First-principles data

GaAs, zirconium incorporated on the gallium sublattice, net magnetization 0 μB (q = +1), 1 μB (q = 0) by HISS (remark: such values missed their lab check) -> relaxation energy (charge +1, from the geometry of charge 0) 0.10 eV, Huang Rhys factor (charge +1, from the geometry of charge 0) 4.9, effective phonon energy (charge +1, along the +1/0 configuration coordinate) 20 meV, relaxation energy (charge 0, from the geometry of charge +1) 0.10 eV, Huang Rhys factor (charge 0, from the geometry of charge +1) 4.8, effective phonon energy (charge 0, along the +1/0 configuration coordinate) 20 meV
antiferrodistortive TiSrO₃, molybdenum incorporated on the titanium sublattice, net magnetization 1 μB (q = +1), 2 μB (q = 0) by hybrid DFT (HSE06) (remark: depends on the cell's size; may include a distortion of the host itself; such values missed their lab check) -> relaxation energy (charge +1, from the geometry of charge 0) 0.92 eV, Huang Rhys factor (charge +1, from the geometry of charge 0) 17, effective phonon energy (charge +1, along the +1/0 configuration coordinate) 44 meV, relaxation energy (charge 0, from the geometry of charge +1) 0.86 eV, Huang Rhys factor (charge 0, from the geometry of charge +1) 16, effective phonon energy (charge 0, along the +1/0 configuration coordinate) 44 meV
alpha-Al₂O₃, molybdenum incorporated on the aluminum sublattice, net magnetization 3 μB (q = 0), 2 μB (q = -1) by HISS (remark: a lower electronic state was found; such values missed their lab check) -> relaxation energy (charge 0, from the geometry of charge -1) 1.27 eV, Huang Rhys factor (charge 0, from the geometry of charge -1) 16, effective phonon energy (charge 0, along the 0/-1 configuration coordinate) 71 meV, relaxation energy (charge -1, from the geometry of charge 0) 1.19 eV, Huang Rhys factor (charge -1, from the geometry of charge 0) 15, effective phonon energy (charge -1, along the 0/-1 configuration coordinate) 68 meV
monoclinic ZrO₂ in P2₁/c, monoclinic, tin incorporated on the zirconium sublattice, net magnetization 0 μB (q = 0), 1 μB (q = -1) by hybrid DFT (HSE06) (remark: one charge is never the lowest (negative U); from an extrapolated curve; such values missed their lab check) -> relaxation energy (charge -1, from the geometry of charge 0) 0.92 eV, Huang Rhys factor (charge -1, from the geometry of charge 0) 19
monoclinic HfO₂ in P2₁/c, monoclinic, defect pair of fluorine incorporated on the oxygen sublattice and indium incorporated on the hafnium sublattice, O site with Hf coordination number 3 and average bond distance 2.08 Å, supercell moment 1 μB for charge -1, 0 μB for charge -2 by HISS (remark: one charge is never the lowest (negative U); it has rearranged away from the named sites; such values missed their lab check) -> relaxation energy (charge -1, from the geometry of charge -2) 2.39 eV
AlN, tungsten incorporated on the aluminum sublattice, net magnetization 4 μB (q = -1), 5 μB (q = -2) by hybrid DFT (HSE06) (remark: such values missed their lab check) -> relaxation energy (charge -1, from the geometry of charge -2) 1.01 eV, Huang Rhys factor (charge -1, from the geometry of charge -2) 46, effective phonon energy (charge -1, along the -1/-2 configuration coordinate) 18 meV, relaxation energy (charge -2, from the geometry of charge -1) 0.90 eV, Huang Rhys factor (charge -2, from the geometry of charge -1) 38, effective phonon energy (charge -2, along the -1/-2 configuration coordinate) 19 meV
alpha-GeSe in Pnma, orthorhombic, cadmium incorporated on the germanium sublattice by DD-RSH-CAM (remark: a charge may not be stable; unreliable, as a larger cell changes the relaxation energy greatly) -> relaxation energy (hole capture at charge -1) 0.23 eV, mean phonon energy (hole capture at charge -1) 18 meV
4H-SiC, defect pair of phosphorus incorporated on the carbon sublattice and an interstitial hydrogen atom, quasi-cubic (k) C site, total magnetic moment 1 μB for q = +1 and 0 μB for q = 0, metastable configuration for q = +1 by DFT (r2SCAN) (remark: one charge is never the lowest (negative U); such values missed their lab check) -> relaxation energy (charge +1, from the geometry of charge 0) 0.31 eV, Huang Rhys factor (charge +1, from the geometry of charge 0) 4.6, effective phonon energy (charge +1, along the +1/0 configuration coordinate) 56 meV, relaxation energy (charge 0, from the geometry of charge +1) 0.56 eV, Huang Rhys factor (charge 0, from the geometry of charge +1) 6.9, effective phonon energy (charge 0, along the +1/0 configuration coordinate) 77 meV
ordered Hf₀.₅Zr₀.₅O₂ in Pc, monoclinic, nitrogen incorporated on the oxygen sublattice, at an O site coordinated by 2 Hf and 2 Zr (mean distance 2.19 Å), magnetic moment 1 μB in charge state 0 and 0 μB in charge state -1, metastable configuration in charge state 0 by HISS (remark: one charge is never the lowest (negative U); such values missed their lab check) -> relaxation energy (charge 0, from the geometry of charge -1) 1.29 eV, Huang Rhys factor (charge 0, from the geometry of charge -1) 37, effective phonon energy (charge 0, along the 0/-1 configuration coordinate) 30 meV, relaxation energy (charge -1, from the geometry of charge 0) 1.38 eV, Huang Rhys factor (charge -1, from the geometry of charge 0) 37, effective phonon energy (charge -1, along the 0/-1 configuration coordinate) 33 meV
ZnGaInO₄ in P2/m, monoclinic, defect pair of a gallium antisite on the zinc site and an oxygen self-interstitial, cation-ordered structure, total magnetic moment 0 μB for q = +1 and 1 μB for q = 0, metastable configuration at q = +1 by HISS (remark: a lower electronic state was found; one charge is never the lowest (negative U); the pair isn't bound at some charges; such values missed their lab check) -> relaxation energy (charge +1, from the geometry of charge 0) 3.41 eV
Si, defect pair of a substitutional germanium dopant and an interstitial fluorine atom, overall spin moment 1 μB when the defect charge is 0, 0 μB when it is -1, metastable arrangement when it is -1 by DD-r²SCAN (remark: one charge is never the lowest (negative U); it has rearranged away from the named sites; the pair isn't bound at some charges; one charge would lose its carrier to a band; such values missed their lab check) -> relaxation energy (charge 0, from the geometry of charge -1) 0.17 eV, Huang Rhys factor (charge 0, from the geometry of charge -1) 11, effective phonon energy (charge 0, along the 0/-1 configuration coordinate) 15 meV, relaxation energy (charge -1, from the geometry of charge 0) 0.10 eV, Huang Rhys factor (charge -1, from the geometry of charge 0) 6.7, effective phonon energy (charge -1, along the 0/-1 configuration coordinate) 15 meV
diamond (C), NV center, net magnetization 1 μB (q = 0), 2 μB (q = -1) by DFT (r2SCAN) (remark: may be a broken-symmetry spin state; such values missed their lab check) -> relaxation energy (charge 0, from the geometry of charge -1) 0.10 eV, Huang Rhys factor (charge 0, from the geometry of charge -1) 1.2, effective phonon energy (charge 0, along the 0/-1 configuration coordinate) 86 meV, relaxation energy (charge -1, from the geometry of charge 0) 0.09 eV, Huang Rhys factor (charge -1, from the geometry of charge 0) 1.1, effective phonon energy (charge -1, along the 0/-1 configuration coordinate) 83 meV
rutile SnO2 in P42/mnm, Pd on Sn's site, net spin 0 μB at charge 0 and 1 μB at charge -1 by DFT (r2SCAN) (remark: one charge would lose its carrier to a band; such values missed their lab check) -> relaxation energy (charge 0, from the geometry of charge -1) 0.94 eV, Huang Rhys factor (charge 0, from the geometry of charge -1) 16, effective phonon energy (charge 0, along the 0/-1 configuration coordinate) 52 meV, effective phonon energy (charge -1, along the 0/-1 configuration coordinate) 46 meV, emission width at 0 K (hole capture at charge -1) 0.53 eV
rutile TiO₂, oxygen vacancy defect, net magnetization 1 μB (q = +1), 2 μB (q = 0) by hybrid DFT (HSE06) (remark: depends on the cell's size; from an extrapolated curve; such values missed their lab check) -> relaxation energy (charge 0, from the geometry of charge +1) 0.86 eV, Huang Rhys factor (charge 0, from the geometry of charge +1) 21
cubic Y2O3 in Ia-3, Si on Y's site, on the Y site with 6 O neighbours at a mean 2.28 Å, net spin 1 μB at charge 0 and 0 μB at charge -1, in a metastable form at charge -1 by DFT (r2SCAN) (remark: one charge is never the lowest (negative U); a lower electronic state was found; one charge would lose its carrier to a band; such values missed their lab check) -> relaxation energy (charge 0, from the geometry of charge -1) 0.80 eV, Huang Rhys factor (charge 0, from the geometry of charge -1) 22, effective phonon energy (charge 0, along the 0/-1 configuration coordinate) 28 meV, relaxation energy (charge -1, from the geometry of charge 0) 0.54 eV, Huang Rhys factor (charge -1, from the geometry of charge 0) 14, effective phonon energy (charge -1, along the 0/-1 configuration coordinate) 25 meV
rutile GeO2 in P42/mnm, W on Ge's site, net spin 0 μB at charge +2 and 1 μB at charge +1 by DFT (r2SCAN) (remark: such values missed their lab check) -> relaxation energy (charge +2, from the geometry of charge +1) 0.79 eV, Huang Rhys factor (charge +2, from the geometry of charge +1) 12, effective phonon energy (charge +2, along the +2/+1 configuration coordinate) 55 meV, relaxation energy (charge +1, from the geometry of charge +2) 0.81 eV, Huang Rhys factor (charge +1, from the geometry of charge +2) 12, effective phonon energy (charge +1, along the +2/+1 configuration coordinate) 56 meV